Formula & Symmetry & System & Functional & Remark & Result \\
\hline
C$_{14}$H$_{16}$Cu$_{2}$N$_{8}$S$_{4}$ & P$\bar{1}$ & at 1.5 GPa & HLE16 & - & magnetization M 0.05 μ_B/atom \\
Mn2Zn5Ga & Pbam & - & GGA-PBEsol & - & magnetization M 0.63 μ_B/atom \\
zinc selenide & P6$_{3}$mc & [11$\bar{2}$0] axis strained uniaxially by -1.6% & GGA-PBEsol & - & avg. transverse strain ε$_{T}$ 0.483 % \\
K2CeAg2S4 & C2/m & -3% uniaxial strain along [001] & PET-OMat-S+D3(BJ) (machine-learned potential) & - & E$_{strain}$ 3.493 meV atom⁻¹; uniaxial stress (tension positive) -1.619 GPa \\
Pt$_{3}$Ge & Imma & - & PET-OMat-S (machine-learned potential) & - & average volume per atom 15.7 Å^3/atom \\
NbAuGa & P$\bar{6}$m2 & - & AM05 & - & average volume per atom 16.4 Å^3/atom \\
TiCu3 & Fm-3m & - & r²SCAN & - & E$_{f}$ -0.06 eV/atom \\
HgIn$_{4}$Bi$_{4}$Te & R3m & - & MACE-MPA-0 (machine-learned potential) & - & shear modulus (VRH average) 12.67 GPa; polycrystalline Young's modulus (Hill) 33.90 GPa; c$_{11}$ 55.08 GPa; c$_{12}$ 25.87 GPa; c$_{13}$ 23.32 GPa; c$_{33}$ 57.89 GPa \\
K$_{2}$TeI$_{2}$Br$_{2}$ & Amm2 & - & HSE & - & computed energy gap 2.43 eV \\
Ni$_{3}$Cu$_{3}$Ga$_{2}$ & Pmmm & (010) in-plane biaxial strain of +1.5% & GGA-PBEsol & - & mean density of states in a window of roughly ±0.2 eV centred on E$_{F}$ 0.326 states/eV per atom; E$_{strain}$ 3.108 meV atom⁻¹; average in-plane normal stress (+ tensile, − compressive) 2.939 GPa \\
MgRu$_{4}$Ga$_{3}$ & R$\bar{3}$m & - & PET-OMat-S (machine-learned potential) & - & lowest optical phonon frequency at Γ (imaginary shown as negative) 79.12 cm^-1 \\
Ir3Pd & Pmmn & - & r²SCAN & - & density ρ 19.70 g cm⁻³; avg. NN distance r$_{NN}$ 2.685 Å; a 4.466 Å; b-axis length 5.475 Å; c lattice constant 4.709 Å; mean distance between the iridium site and the 12 closest atoms 2.730 Å \\
Pd$_{3}$In$_{2}$Sn$_{3}$ & R$\bar{3}$m & - & GGA-PBEsol & - & average volume per atom 19.9 Å^3/atom \\
LiLa2FeO6 & R-3 & - & HSE & not the ground state & a 5.448 Å; c lattice constant 13.05 Å; density ρ 6.483 g cm⁻³; avg. NN distance r$_{NN}$ 1.974 Å; shortest O–X distance (X in the first shell) 1.831 Å; longest center-to-vertex distance in the O coordination polyhedron 2.035 Å \\
Cr$_{2}$PdCu & P4/mmm & - & r²SCAN & - & magnetization M 0.00 μ_B/atom \\
TiMnAg$_{6}$ & P4/mmm & in the TiMnPd$_{6}$ lattice & r²SCAN & - & avg. NN distance r$_{NN}$ 2.751 Å; mean distance between the silver site and the 12 closest atoms 2.760 Å \\